Simulation summary

Crystal  System  Method  Remark  Domain-wall motion barrier without the defect, for the same wall area [eV]
Al dopant on the Hf site at the 180° (110) domain wall in orthorhombic Pca2_1 Hf0.5Zr0.5O2  with the tetragonal pattern reversed and the polar layers in register, cations ordered in planes that alternate along c, charge -1, defect at (0, 0, 0) of the non-polar parent's cell, one defect per 74 Å² of wall, wall moving with oxygen crossing the cation plane  r²SCAN on r²SCAN+rVV10 geometries  not checked against measurements; depends on the cell's width  0.262
Al in place of Hf at the head-to-tail 90° domain wall on (011) in polar orthorhombic (Pca21) HfO2  a twin that exchanges b and c, by the operation (a,c,b), charge -1, defect at (0, 0, 0) of the non-polar parent's cell, one defect per 74 Å² of wall, wall moving with oxygen staying in its cation tetrahedron  r²SCAN on r²SCAN+rVV10 geometries  not checked against measurements  0.064
Ge in place of Al at the 180° domain wall on (21-30) in wurtzite AlN  an IDB* with a kink every 2½ cells, whose step moves those kinks, charge +1, one defect per 82 Å² of wall  PBEsol on r²SCAN+rVV10 geometries  not checked against measurements  0.940
Al dopant on the Zr site at the 180° (100) domain wall in orthorhombic Pca2_1 ZrO2  with the tetragonal pattern reversed and the polar layers in register, charge -1, defect at (0, 0, 0) of the non-polar parent's cell, one defect per 51 Å² of wall, wall moving with oxygen crossing the cation plane  HSE06 on r²SCAN+rVV10 geometries  not checked against measurements  0.079